{"formula": "CuHgSeBr", "sg": "Pmma", "xc": "HSE06", "calculated minimum vertical gap between the valence and conduction bands [eV]": 1.82}
{"formula": "CsBi2Fe2O7", "sg": "P312", "xc": "HSE06", "E_g (HSE06) [eV]": 0.10}
{"formula": "NpNi2", "sg": "Fd-3m", "xc": "r2SCAN", "ΔE_f [eV per atom]": -0.3}
{"formula": "LaPtZn2", "sg": "#63", "xc": "r2SCAN", "magnetic moment [μB/atom]": 0.0}